Cu₂CdZrS₂Se₂ [Fmm2] was studied in HISS (remark: doubtful), where its conduction-band effective mass equals 0.82 m0.

NaPt₂Se₃ [R3̄m] was studied in AK13, where its conduction-band effective mass equals 0.50 m0.